When La17 O36 Ru1 Sn6 in P1, #1 is calculated with DFT (r2SCAN), the modulus of elasticity in shear is 32 GPa and the Young's modulus of elasticity is 85 GPa.
We ran DFT (r2SCAN) on As4 Cd1 Ge1 In2 in I-42m, #121 (remark: without spin-orbit coupling) and found that its calculated energy gap is 0.06 eV.
When Ag2 Cu1 Ta1 Te4 in P-42m, #111 is calculated with DFT (r2SCAN), the total magnetic moment per atom is 0.00 μB/atom.
We ran DFT (r2SCAN) on the (010) surface of Bi1 Pd2 Te3 in P21, #4 and found that its E_surf is 0.37 J/m2.
We ran DFT (r2SCAN) on He1 Ti36 in P-6m2, #187 (spin polarisation off) and found that its ρ is 4.55 g/cm3, its cohesive energy of the solid is 4.47 eV atom⁻¹ and its electronic DOS g(E_F) is 0.824 per eV per atom.
When F6 Pb1 Zr1 in C2/m, #12 is calculated with DFT (r2SCAN), the ΔH_f is -3.53 eV atom⁻¹.
When Mg2 Pt1 Sc1 in Fm-3m, #225 is calculated with DFT (r2SCAN), the ΔH_f is -0.54 eV atom⁻¹.
We ran hybrid DFT (HSE06) on hexagonal GdInO3 and found that its calculated lowest direct bandgap is 3.67 eV.
We ran DFT (r2SCAN) on the (0001) surface of Os in P63/mmc, #194 and found that its hydrogen adsorption energy calculated with the r²SCAN functional is -0.54 eV, its sulfur adsorption energy calculated with the r²SCAN functional is -2.51 eV and its r2SCAN adsorption energy of H relative to that of S is 1.97 eV.
We ran hybrid DFT (HSE06) on LiTbO2 in Pnma (remark: 4f levels left out) and found that its calculated energy gap is 6.24 eV.
We ran r2SCAN+U on Sc11RhW12O48 in P2/m and found that its modulus of elasticity in shear is 102 GPa and its Young's modulus of elasticity is 264 GPa.
When Ca1 Cu2 Ge2 in I4/mmm, #139 is calculated with DFT (r2SCAN), the ρ is 6.02 g/cm3, the cohesive energy of the solid is 3.94 eV atom⁻¹ and the electronic DOS g(E_F) is 0.296 per eV per atom.
We ran DFT (r2SCAN) on Ac3Mg2Au3In in Amm2 and found that its bulk elastic modulus is 60 GPa.
When As1 P1 Si1 Zn1 in I212121, #24 is calculated with DFT (r2SCAN), the ΔH_f is -0.33 eV atom⁻¹.
When the (110) surface of Ir1 Sb1 Te1 in P213, #198 is calculated with DFT (r2SCAN), the E_surf is 1.36 J/m2.
When B2 Ba1 Hf1 O6 in R-3, #148 is calculated with DFT (r2SCAN), the total magnetic moment per atom is 0.00 μB/atom.
We ran DFT (r2SCAN) on the Be_i defect in C4 Hf1 Zr5 in C2/m, #12 and found that its single-atom beryllium binding energy in the host is -1.01 eV, its effective volume of one added beryllium atom is 9.4 Å³ and its change in total magnetic moment of the cell on adding one Be atom is 0.00 μ_B.
We ran DFT (r2SCAN) on Hf3 Se1 in Cmcm, #63 and found that its ρ is 12.82 g/cm3, its E_hull (compound itself excluded from the hull) is 60 meV per atom, its cohesive energy of the solid is 6.10 eV atom⁻¹ and its electronic DOS g(E_F) is 0.55 per eV per atom.
We ran DFT (r2SCAN) on H3 S6 Se2 Ta4 in P-6m2, #187 and found that its ΔH_f is -1.00 eV atom⁻¹.
When Cr1 F6 Hf1 in I4/mmm, #139 is calculated with r2SCAN+U, the ΔH_f is -3.54 eV atom⁻¹.
We ran hybrid DFT (HSE06) on GaAl7O12 in R-3 and found that its calculated energy gap is 7.46 eV.
We ran r2SCAN+rVV10 on S3 Sb1 Sc4 in P63/mmc, #194 and found that its Wulff shape elongation is 1.12, its Wulff shape flatness is 1, its area-averaged γ of the equilibrium crystal shape (ECS) is 1.10 J/m2, its formation energy at a particle size of 5 nm is -1.708 eV atom⁻¹ and its sphericity (Wulff construction) is 0.95.
We ran r2SCANh on Cu1 O32 Sn4 Sr23 in P2/m, #10 and found that its calculated energy gap is 2.04 eV.
We ran r2SCAN+D4 on S3 Sb1 Sc1 in Pnma, #62 and found that its modulus of elasticity in shear is 23 GPa and its Young's modulus of elasticity is 58 GPa.